Simulation summary

Q: What does HSE06 give for trigonal MoRu6W (P-3m1, no. 164)?
A: The calculated bandgap energy is 0.00 eV.

Q: What does rev-vdW-DF2 give for the tetragonal Hf2Sn(001) surface (I4/mmm, no. 139) (19.2 Å film)?
A: The density of states within about 0.2 eV of the Fermi energy is 1.033 states/eV per atom.

Task: estimate the r²SCAN+D3(BJ)-ATM result for the (11-20) surface of TiNbCAs (P-3m1) (8.1 Å film).
Answer: density of states within about 0.2 eV of the Fermi energy 0.339 states/eV per atom

Q: What does optB88-vdW give for the (001) surface of YRuO4 (P21/c) (3.6 Å film)?
A: The density of states within about 0.2 eV of the Fermi energy is 0.812 states/eV per atom.

Q: What does SevenNet-0 (machine-learned potential) give for cubic Br3Ca3Sb (Pm-3m, no. 221)?
A: The volume per atom is 33.2 Å³/atom.

Q: What does r²SCAN give for substitutional Zr on the Co site in L12-ordered CoPt3 (1 in 8) (remark: doubtful)?
A: The total spin moment per cell is 20.61 μB.

Q: What does WC give for a neutral Ba interstitial in rhombohedral Au6Ba2PdSi (R-3m, no. 166) (30-atom cell, from the pure elements) (remark: doubtful: it includes the strain energy of another functional's geometry)?
A: The E_form is -0.19 eV.

Task: estimate the PBEsol result for substitutional Ni on the Pd site (13-fold site) in tetragonal CuPd6Sn2 (P42/mnm, no. 136) (1 in 24).
Answer: energy of substitution 0.67 eV

Q: What does PBEsol give for substitutional Ti on the Fe site in monoclinic AsFeO4 (1 in 8) (remark: not the ground state)?
A: The total spin moment per cell is 34 μB and the maximum local spin moment is 3.759 μB.

Task: estimate the MACE-MPA-0 (machine-learned potential) result for Fe2Co2Ni (R3m).
Answer: formation energy from the elements 0.05 eV atom⁻¹

Task: estimate the HSE06 result for substitutional Ni on the Cr site in tetragonal Al2CrCu (P4/mmm, no. 123) (1 in 8) (remark: doubtful).
Answer: energy of substitution -0.85 eV

Q: What does PBEsol give for cubic Ge7Ru3 (Im-3m, no. 229)?
A: The density of states within about 0.4 eV of the Fermi energy is 0.467 states/eV per atom.

Q: What does LDA give for the neutral As vacancy in orthorhombic Al3As2InSb2 (Cmm2, no. 35) (32-atom cell) (remark: doubtful: the moment doesn't fit the electron count, so bands are partly filled on this k-mesh)?
A: The total spin moment per cell is 0.552 μB and the maximum local spin moment is 0.028 μB.

Task: estimate the v2-sregTM result for a neutral Se vacancy (site 3 of 3) in Hf2TaS3Se3 (P3m1) (36-atom cell).
Answer: density of states within about 0.4 eV of the Fermi energy 0.387 states/eV per atom

Q: What does SevenNet-0 (machine-learned potential) give for HfZrSiGeO8 (I-4m2)?
A: The isotropic shear modulus μ (Hill approximation) is 84.75 GPa, the Young's modulus (Voigt–Reuss–Hill average) is 222.6 GPa, the C11 is 351.1 GPa, the C12 is 77.15 GPa, the C13 is 131.4 GPa and the C33 is 423.6 GPa.

Q: What does r²SCAN give for orthorhombic Ga5NP4 (Imm2, no. 44)?
A: The formation energy from the elements is -0.44 eV atom⁻¹.

Task: estimate the HSE06 result for substitutional In on the Si site in tetragonal Rh3Si (I4/mcm, no. 140) (1 in 8).
Answer: energy of substitution 2.28 eV

Task: estimate the PBEsol result for HfZr2NbN4 (R3m).
Answer: C33 443.7 GPa, C44 213.0 GPa, VRH Poisson's ratio 0.261, longitudinal sound speed in the polycrystalline material 7.351 km s⁻¹, transverse wave speed c_T in a polycrystalline solid 4.181 km s⁻¹ and elastic-constant Debye temperature T_D 615.6 K

Task: estimate the HSE06 result for the neutral As vacancy (site 4 of 4) in monoclinic As4Ga5InP2 (Cm, no. 8) (36-atom cell, from the pure elements) (remark: doubtful: it includes the strain energy of another functional's geometry).
Answer: E_form 3.85 eV

Q: What does HSE06 give for a neutral C vacancy in Ti4SiC2Sb (P-6m2) (32-atom cell, from the pure elements) (remark: doubtful: it includes the strain energy of another functional's geometry)?
A: The E_form is 3.11 eV.

Q: What does PET-OMat-S (machine-learned potential) give for the neutral Rb vacancy in monoclinic Br5Na3Rb2 (C2/m, no. 12) (30-atom cell, from the pure elements)?
A: The E_form is 3.83 eV.

Q: What does r²SCAN give for monoclinic Co2FeRh6Ti3 (C2/m, no. 12) (remark: not the ground state; doubtful: it relaxed to a cell whose proportions differ from the given one's by over 8%)?
A: The volume per atom is 13.7 Å³/atom.

Task: estimate the N12 result for monoclinic S5Sb8SeTe6 (Cm, no. 8) (remark: doubtful: it includes the strain energy of another functional's geometry).
Answer: ΔE_mix vs. R3m Sb4Se3Te3 and R3m Sb4S3Te3 -3.901 meV per atom

Q: What does r²SCAN give for the neutral Ti vacancy in tetragonal TiW2 (I4/mmm, no. 139) (27-atom cell)?
A: The density of states within about 0.4 eV of the Fermi energy is 0.933 states/eV per atom.

Q: What does r²SCAN give for the cubic BBi2Pd6(111) surface (Fm-3m, no. 225) (14.5 Å film)?
A: The E_vac − E_F is 4.53 eV.

Q: What does PBEsol give for the tetragonal Ga2Ti5Zn(100) surface (I4/mmm, no. 139) (6.0 Å film)?
A: The surface formation energy is 1.94 J m⁻².

Task: estimate the HSE06 result for the rhombohedral AcKSeTe(11-20) surface (R3m, no. 160) (9.3 Å film).
Answer: mean nearest-neighbour (NN) spacing 3.121 Å, extent of the slab's atomic coordinates along the surface normal 7.438 Å and shortest interatomic distance 2.953 Å

Q: What does vdW-DF give for a neutral Ga-on-Sb antisite defect (site 5 of 6) in monoclinic AlGa4InSb6 (Pm, no. 6) (24-atom cell, from the pure elements) (remark: doubtful: it includes the strain energy of another functional's geometry)?
A: The E_form is 0.61 eV.

Task: estimate the r²SCAN result for the (10-10) surface of Hf6Sn2Ge (P-62m) (6.5 Å film).
Answer: E_vac − E_F 4.13 eV

Q: What does r²SCAN give for the neutral O vacancy (site 4 of 5) in monoclinic O5V2 (Cc, no. 9) (28-atom cell)?
A: The total spin moment per cell is 2 μB and the maximum local spin moment is 0.567 μB.

Task: estimate the r²SCAN result for Ti2MoC2N (Imm2).
Answer: unit-cell edge length a 3.048 Å, unit cell dimension b 4.270 Å, lattice parameter c 9.211 Å, D_calc 6.363 g cm⁻³, mean nearest-neighbour (NN) spacing 2.126 Å and mean interatomic distance between titanium and its 6 nearest neighbouring atoms 2.143 Å

Task: estimate the HISS result for the tetragonal InN3ScY(001) surface (P4/nmm, no. 129) (13.9 Å film) (remark: doubtful: it includes the strain energy of another functional's geometry).
Answer: surface formation energy 0.90 J m⁻²